First-principles data

Crystal, System, Theory, Remark, Result
V_O–2F complex near the interface of a-Al2O3 on a-InGaZnO4, "d_int = 0.7 Å (in a-InGaZnO4, from interface #2)", HISS, one site in one model; a lower structure may be missing; not checked against measurements, "energy of reaction for passivation, atoms referenced to F2 molecules, Fermi energy at midgap of a-InGaZnO4 (negative = exothermic) -6.21 eV; energy of the passivation reaction with 2 HF that releases H2 (negative = exothermic), EF at midgap of amorphous InGaZnO4 -0.12 eV"
W on Ga's site with added F near the interface of amorphous SiO2 on amorphous InGaZnO4 (model 2), 2.5 Å into the amorphous InGaZnO4 from interface 1, r²SCAN, one site in one model; includes a wider rearrangement of the stack; not checked against measurements, "energy of reaction for passivation, atoms referenced to F2 molecules, Fermi energy at midgap of a-InGaZnO4 (negative = exothermic) -2.91 eV; passivation reaction energy with HF as source and 1/2 H2 as by-product, EF at mid-gap of amorphous InGaZnO4 (negative if exothermic) -0.09 eV"
O vacancy with added F near the interface of Al2O3 on As-terminated In0.5Ga0.5As(001), "1.0 Å into the amorphous Al2O3 from interface 1, the upper As-terminated (001) face of In0.5Ga0.5As against Al2O3", HSE, one site in one model; includes a wider rearrangement of the stack; not checked against measurements, "passivation reaction energy relative to F2 molecules, with the Fermi level at In0.5Ga0.5As midgap (negative if exothermic) -3.96 eV; passivation reaction energy (negative if exothermic) from HF, releasing 1/2 H2 (Fermi level at mid-gap of In0.5Ga0.5As) -1.06 eV"
near-interface O vacancy with 2 incorporated F atoms in an amorphous Al2O3/bixbyite In2O3(001) stack, "0.0 Å away from interface 1, within the bixbyite In2O3", HSE, one site in one model; not checked against measurements, "passivation energy (negative if exothermic) referenced to molecular F2, for EF at mid-gap in bixbyite In2O3 -6.57 eV; passivation reaction energy (negative if exothermic) from 2 HF, releasing H2 (Fermi level at mid-gap of bixbyite In2O3) -0.76 eV"
defect complex of an oxygen vacancy and an added fluorine atom near the a-HfO2/a-In3GaZn2O8 heterointerface, "d_int = 0.0 Å (in a-HfO2, from interface #2)", HISS, one site in one model; includes a wider rearrangement of the stack; a lower structure may be missing; not checked against measurements, "energy of reaction for passivation, atoms referenced to F2 molecules, Fermi energy at midgap of a-In3GaZn2O8 (negative = exothermic) -3.31 eV; passivation reaction energy with HF as source and 1/2 H2 as by-product, EF at mid-gap of amorphous In3GaZn2O8 (negative if exothermic) -0.27 eV"
an O vacancy with added F near the interface of amorphous HfO2 on amorphous InGaZn4O7, 5.4 Å into the amorphous HfO2 from interface 1, r²SCAN, one site in one model; the defect moves or rebonds away from this site; a lower structure may be missing; not checked against measurements, "energy of reaction for passivation, atoms referenced to F2 molecules, Fermi energy at midgap of a-InGaZn4O7 (negative = exothermic) -2.55 eV; passivation reaction energy with HF as source and 1/2 H2 as by-product, EF at mid-gap of amorphous InGaZn4O7 (negative if exothermic) 0.27 eV"
V_O–2F complex near the interface of a-HfO2 on a-InGa3Zn2O8, "d_int = 1.4 Å (in a-InGa3Zn2O8, from interface #1)", r²SCAN, one site in one model; includes a wider rearrangement of the stack; a lower structure may be missing; not checked against measurements, "energy of reaction for passivation, atoms referenced to F2 molecules, Fermi energy at midgap of a-InGa3Zn2O8 (negative = exothermic) -4.55 eV; energy of the passivation reaction with 2 HF that releases H2 (negative = exothermic), EF at midgap of amorphous InGa3Zn2O8 1.09 eV"
defect complex of an oxygen vacancy and an added fluorine atom near the a-HfO2/a-InGaZnO4 heterointerface, "d_int = 1.1 Å (in a-HfO2, from interface #1)", HSE, one site in one model; a nearby site is lower; a lower state of another sort isn't counted; a lower structure may be missing; includes a wider rearrangement of the stack; not checked against measurements, "energy of reaction for passivation, atoms referenced to F2 molecules, Fermi energy at midgap of a-InGaZnO4 (negative = exothermic) -4.51 eV; passivation reaction energy with HF as source and 1/2 H2 as by-product, EF at mid-gap of amorphous InGaZnO4 (negative if exothermic) -1.61 eV"
Si dangling bond (backed by three C) with added F near the interface of nitrided SiO2 on the polar faces of 4H-SiC, "0.7 Å into the 4H-SiC from interface 1, the Si face, (0001), of 4H-SiC against nitrided SiO2", HISS, "one site in one model; the site was built around H, so may be tight; a lower structure may be missing; not checked against measurements", "reaction energy ΔE for passivation with F2 molecules as the atom reservoir (ΔE < 0 if exothermic, EF at midgap in 4H-SiC) -5.89 eV; passivation reaction energy (negative if exothermic) from HF, releasing 1/2 H2 (Fermi level at mid-gap of 4H-SiC) -2.85 eV"
"threefold-coordinated Ge site (two Ge neighbors, one O neighbor) with F added to its dangling bond near the Al2O3/Ge(001) boundary", "at a depth of 0.8 Å in Ge, measured from interface 1 between its upper (001) face and Al2O3", HSE, "one site in one model; the site was built around H, so may be tight; a lower structure may be missing; the passivant also bonds to other atoms; not checked against measurements", "passivation reaction energy referenced to molecular F2 (EF at Ge mid-gap, negative = exothermic) -3.93 eV; defect passivation energy with HF as the reactant and 1/2 H2 as the byproduct (Fermi energy at the center of the germanium bandgap, negative if exothermic) -1.02 eV"
a Si dangling bond (backed by three O) with added F near the interface of SiO2 on Si0.75Ge0.25(110) strained to Si, 4.3 Å into the amorphous SiO2 from interface 2, r²SCAN, "one site in one model; the site was built around H, so may be tight; a lower structure may be missing; not checked against measurements", "passivation reaction energy relative to F2 molecules, with the Fermi level at Si0.75Ge0.25 midgap (negative if exothermic) -6.17 eV; passivation reaction energy (negative if exothermic) from HF, releasing 1/2 H2 (Fermi level at mid-gap of Si0.75Ge0.25) -3.35 eV"
Si dangling bond (backed by two Si and one Ge) with added F near the interface of HfO2/SiO2 on Si0.5Ge0.5(001) strained to Si, "d = 0.6 Å into Si0.5Ge0.5, measured from interface 1 (SiO2 on the upper (001) face of Si0.5Ge0.5)", HSE, "one site in one model; the site was built around H, so may be tight; a lower structure may be missing; not checked against measurements", "passivation reaction energy relative to F2 molecules, with the Fermi level at Si0.5Ge0.5 midgap (negative if exothermic) -4.83 eV; passivation reaction energy (negative if exothermic) from HF, releasing 1/2 H2 (Fermi level at mid-gap of Si0.5Ge0.5) -1.93 eV"
a Ge dangling bond (backed by two Ge and one O) with added F near the interface of HfO2 on Ge(001), "0.3 Å into the Ge from interface 2, the lower (001) face of Ge against HfO2", r²SCAN, "one site in one model; the site was built around H, so may be tight; a lower structure may be missing; not checked against measurements", "passivation reaction energy referenced to molecular F2 (EF at Ge mid-gap, negative = exothermic) -3.38 eV; defect passivation energy with HF as the reactant and 1/2 H2 as the byproduct (Fermi energy at the center of the germanium bandgap, negative if exothermic) -0.57 eV"
O vacancy with added 2 F near the interface of amorphous HfO2 on monolayer WSe2, "d_int = 2.0 Å (in a-HfO2, from interface #1)", HISS, one site in one model; the defect moves or rebonds away from this site; includes a wider rearrangement of the stack; a lower structure may be missing; not checked against measurements, "passivation reaction energy (negative if exothermic) exchanging atoms with F2 molecules (Fermi level at mid-gap of monolayer WSe2) -9.68 eV; passivation reaction energy (negative if exothermic) from 2 HF, releasing H2 (Fermi level at mid-gap of monolayer WSe2) -3.60 eV"
an O vacancy with added F near the interface of amorphous HfO2 on amorphous In2O3, 1.0 Å into the amorphous HfO2 from interface 1, r²SCAN, one site in one model; a lower structure may be missing; not checked against measurements, "energy of reaction for passivation, atoms referenced to F2 molecules, Fermi energy at midgap of a-In2O3 (negative = exothermic) -3.82 eV; passivation reaction energy with HF as source and 1/2 H2 as by-product, EF at mid-gap of amorphous In2O3 (negative if exothermic) -1.00 eV"
Si dangling bond (backed by three O) with added F near the interface of SiO2 on Si(001) (model 4), "d_int = 3.3 Å (in a-SiO2, from interface #1)", HSE, "one site in one model; its depth differs with its charge; the site was built around H, so may be tight; a lower structure may be missing; not checked against measurements", "passivation reaction energy referenced to molecular F2 (EF at Si mid-gap, negative = exothermic) -5.87 eV; defect passivation energy with HF as the reactant and 1/2 H2 as the byproduct (Fermi energy at the center of the silicon bandgap, negative if exothermic) -2.96 eV"